Simulation summary

| formula | symmetry | case | functional | remark | E_f [eV] |
|---|---|---|---|---|---|
| Pt5Cu7 | C2/m | neutral Cu-on-Pt antisite defect (Cu_Pt) (site 3 of 3), in the platinum-rich limit, using a cell of 36 atoms | HSE06 hybrid DFT | doubtful: it includes the strain energy of another functional's geometry | 0.27 |
| ordered Zr0.2Ti0.8S2 | P-3m1 | neutral O at an interstitial site (O_i), 45-atom supercell, referenced to the pure elements | HSE06+D3(BJ) | doubtful: it includes the strain energy of another functional's geometry | -0.92 |